compound  symmetry  system  method  result
3R-MoSe2  -  +1.5% uniaxial strain along [1-100], other dimensions held  GFN1-xTB (tight binding)  lowest q = 0 optical phonon frequency ν_opt (minus sign if imaginary) 128.3 1/cm
zinc-blende BeSe  -  +1.2% biaxial strain in the (111) plane  HSE06 hybrid DFT  lowest q = 0 optical phonon frequency ν_opt (minus sign if imaginary) 493.7 1/cm
Pb2CuZnO4  No. 123  -  SevenNet-l3i5 (machine-learned potential)  lowest q = 0 optical phonon frequency ν_opt (minus sign if imaginary) -117.0 1/cm
Nb2CuSn  No. 123  -  optPBE-vdW  lowest q = 0 optical phonon frequency ν_opt (minus sign if imaginary) 117.7 1/cm
Li7TaO6  No. 146  -  r2SCAN meta-GGA  lowest q = 0 optical phonon frequency ν_opt (minus sign if imaginary) 188.4 1/cm; ⟨ε_∞⟩ 3.236; static refractive index n(0) averaged over directions 1.799; birefringence (n_e − n_o) 0.039
SrCoO6Cl  P312  -  PBEsol+U  lowest q = 0 optical phonon frequency ν_opt (minus sign if imaginary) 130.1 1/cm
gamma-GaSe  R3m  +1.6% uniaxial strain along [11-20], other dimensions held  rVV10  lowest q = 0 optical phonon frequency ν_opt (minus sign if imaginary) 54.22 1/cm
LaCoP  No. 109  +1.6% biaxial strain in the (001) plane, other dimensions held  r2SCAN meta-GGA  lowest q = 0 optical phonon frequency ν_opt (minus sign if imaginary) 75.64 1/cm